DFT results

At the vdW-DF-cx level, C6NH6Br3 in P2_1/m ((001)-plane biaxial strain: -3%) shows an electron band mass of 2.92 m_e.
At the r2SCAN level, Zn3InAlSe6 in R3 ((0001)-plane biaxial strain: -1.5%) shows an electron band mass of 0.18 m_e.
According to MS-B86bl, AgZnNbO4 in I-4 has an electron band mass of 0.62 m_e.
According to TASK, Ag2Al2STe3 in P1 (P1 order with 42% unlike pairs) has an electron band mass of 0.23 m_e.